Simulation summary

formula, system, theory, remark, result
wz-Al₀.₆₇Sc₀.₃₃N with a cation-site Y concentration of 16.7%, "(0001) film with ε_xx = ε_yy = -1% in the film plane, one Al₂₄Sc₁₆Y₈N₄₈ SQS supercell, all dipoles reversed together via the layered hexagonal structure", HSE06 on r2SCAN+rVV10 geometries, -, calculated band gap (at the transition state) 2.1 eV
"(Na, Y) co-doped layered hexagonal ZnO with 4.17% Na and 4.17% Y on the cation sites, layers held flat", "fully relaxed, single Zn₄₄Na₂Y₂O₄₈ SQS", r2SCAN+rVV10, the same calculation in HSE06 missed its lab check, calculated band gap (counting any defect levels) 1.4 eV